Formula	Space group	Case	lab value	Functional	Remark	Result
In2Al2PSb3	P1	As substituting for Sb (site 1 of 3), 1 in 12	-	SevenNet-l3i5 (machine-learned potential)	-	energy of substitution -0.34 eV
monoclinic Fe1 Mn2	C2/c	-	-	vdW-DF3-opt1	-	N(E) within ~0.2 eV of EF 1.076 states/eV per atom
YZrTiNi9	R3m	-	-	LDA	-	N(E) within ~0.4 eV of EF 1.097 states/eV per atom
trigonal Cs1 P2 Rb1 Zn2	P-3m1	-	-	HSE06	-	a 4.121 Å; c 11.28 Å; density 4.114 g/cm3; average nearest-neighbour interatomic distance 2.816 Å; shortest interatomic distance 2.379 Å
triclinic Au1 N2 Se1	P-1	-	-	r2SCAN+D3(BJ)	-	bulk modulus 11 GPa
tetragonal scheelite BiVO4	I41/a	(101) surface, 4.7 Å film	-	PET-OMAD-S (machine-learned potential)	-	surface energy γ 0.32 J m⁻²
(110) tetragonal N1 Nb1 surface	I41md	4.1 Å thick film	N1 Nb1 (phase not stated): work function = 3.92 eV	HSE06	doubtful	workfunction 2.62 eV
cubic Ga12 Mn1	Im-3	-	-	MACE-MPA-0 (machine-learned potential)	-	V/N 17.6 A^3/atom
(110) tetragonal Pt1 Rh1 W1 surface	I4mm	3.9 Å thick film	-	PBEsol	doubtful	N(E) within ~0.2 eV of EF 1.003 states/eV per atom
tetragonal As1 Cu2 Ni1 S4	I-42m	-	-	MACE-MPA-0 (machine-learned potential)	-	V/N 18.3 A^3/atom
tetragonal Al6 Ga1 N8 Y1	P-42m	neutral Al vacancy (site 2 of 3), 32-site supercell	-	PBEsol+SOC	-	total spin moment ms of the cell 3 μB; largest local spin magnetic moment μ_spin 0.401 μB; maximum absolute m_orb over all atomic sites 0.001 μB
(001) orthorhombic Be1 F3 Rb1 surface	P212121	12.5 Å thick film	-	r2SCAN+D3(BJ)	-	surface energy γ 0.23 J m⁻²